Simulation summary

r²SCAN predicts that Ga₄NiCoY₂ [No. 38] has a ρλ figure of merit along the worst transport axis of 31.1 ×10⁻¹⁶ Ω m².
r2SCAN+rVV10 predicts that Ba₆As₂I₃Cl [No. 12] has a ρλ figure of merit along the worst transport axis of 35.9 ×10⁻¹⁶ Ω m².
r²SCAN predicts that Sn₂In₄Sr₃ [No. 12] has a ρλ figure of merit along the worst transport axis of 100 ×10⁻¹⁶ Ω m².
r²SCAN gives BaPd5As2 [Immm] a ρλ figure of merit along the worst transport axis of 23.5 ×10⁻¹⁶ Ω m².
r²SCAN gives WCr5Ir6 [P2/m] a ρλ figure of merit along the worst transport axis of 14.1 ×10⁻¹⁶ Ω m².
r²SCAN gives Au₃Mg₅Ca₂ [No. 36] a ρλ figure of merit along the worst transport axis of 25.3 ×10⁻¹⁶ Ω m².
r²SCAN gives Al₅InSrBa₄ [No. 187] a ρλ figure of merit along the worst transport axis of 31.2 ×10⁻¹⁶ Ω m².
r²SCAN gives double hexagonal close-packed Ce a ρλ figure of merit along the worst transport axis of 9.70 ×10⁻¹⁶ Ω m².